DFT results

When the reaction Mg-O + HCl → Mg-Cl + H-O of one molecule with one Mg-O bond in MgSiO<sub>3</sub> with an amorphous structure (at one 1.92 Å bond picked as typical, with the attacked Mg bonded to 6 O, and the leaving O to 1 Si and 2 Mg at angles of 127° and 128° to the bond, before the molecule comes) is calculated with r²SCAN+rVV10 (remark: a learned potential made the glass), the net Bader charge of the magnesium atom under attack is 1.71 e and the Bader charge of the leaving oxygen is -1.63 e.